Computed values

Q: What does harmonic transition-state theory on optB88-vdW//rev-vdW-DF2 give for CH3CH2OH* → CH3CHOH* + H* on Ru(0001) precovered with 2.9 CH2CHCH2/nm² (supercell area of 1.02 nm²) (remark: the same calculation in rev-vdW-DF2 missed its lab check on clean surfaces' barriers)?
A: The log10 of the forward rate coefficient in s⁻¹ at 200 °C is 3.3, the log10 of the forward rate coefficient in s⁻¹ at 300 °C is 4.9, the log10 of the forward rate coefficient in s⁻¹ at 400 °C is 5.9 and the log10(k_rev/s⁻¹) at 300 °C, per site at unit coverages is 4.6.

Task: estimate the r²SCAN-D4/SMD//B3LYP-D4 result for the aqueous cleavage of the Si-O bond of SiF3-OSO2OH (a cluster model of SiO2 in sulfuric acid) by HF with H3O⁺ (explicit solvation by 3 extra waters, 1 molar etchant in preassociated form, associative channel) (remark: this method missed its lab check).
Answer: Gibbs energy of the addition intermediate at 25 °C measured from the isolated reactants -30.9 kJ mol⁻¹